When the (101) surface of SrRh2As2 [I4/mmm] (7.6 Å film) is calculated with hybrid DFT (HSE06) (remark: doubtful: it includes the strain energy of another functional's geometry), the surface energy σ is 0.7 J/m2.
When CoZr4(110) [Ibam] (10.9 Å thick) is calculated with PET-OMat-S (machine-learned potential), the surface energy σ is 1.1 J/m2.
We ran hybrid DFT (HSE06) on Ca2IrSr(001) [Cmcm] (18.4 Å thick) (remark: doubtful: it includes the strain energy of another functional's geometry) and found that its surface energy σ is 0.4 J/m2.
When Al4InPSb4(100) [I-4] (19.2 Å thick) is calculated with MACE-MPA-0+D3(BJ) (machine-learned potential), the surface energy σ is 0.9 J/m2.
When the (11-20) surface of Ca3La2 [R-3m] (7.5 Å film) is calculated with hybrid DFT (HSE06) (remark: doubtful: it includes the strain energy of another functional's geometry), the surface energy σ is 0.7 J/m2.
When FePd3(11-20) [R-3m] (5.4 Å thick) is calculated with EAM (force field), the surface energy σ is 1.8 J/m2.
When BBr3Cl2Sc4(010) [C2/m] (3.6 Å thick) is calculated with MACE-MPA-0 (machine-learned potential), the surface energy σ is 0.6 J/m2.
We ran DFT (r2SCAN) on the (101) surface of Y2ScGe2 [P4/mbm] (9.1 Å film) and found that its surface energy σ is 1.6 J/m2.
We ran DFT (r2SCAN) on AsMnMo(110) [F-43m] (5.9 Å thick) (remark: doubtful) and found that its surface energy σ is 1.9 J/m2.
When Cl6Mn2Pb(11-20) [P-31m] (6.4 Å thick) is calculated with DFT (PBEsol), the surface energy σ is 0.2 J/m2.
When ScSnZn(010) [Pnma] (8.6 Å thick) is calculated with r2SCAN+D3(BJ)-ATM, the surface energy σ is 1.2 J/m2.
We ran DFT (r2SCAN) on SnV7(100) [I4/mmm] (10.6 Å thick) and found that its surface energy σ is 2.4 J/m2.
When the (110) surface of NbW [Amm2] (8.3 Å film) is calculated with DFT (PBEsol), the surface energy σ is 3.3 J/m2.
We ran HSEsol on Ni3Ti7(10-10) [P63mc] (13.5 Å thick) (remark: doubtful: it includes the strain energy of another functional's geometry) and found that its surface energy σ is 2.1 J/m2.
When the (100) surface of SrTe3 [P-421m] (3.9 Å film) is calculated with DFT (LDA) (remark: doubtful: it includes the strain energy of another functional's geometry), the surface energy σ is 0.4 J/m2.
We ran MACE-MPA-0 (machine-learned potential) on Ge2NiSr(11-20) [R-3m] (6.0 Å thick) and found that its surface energy σ is 0.7 J/m2.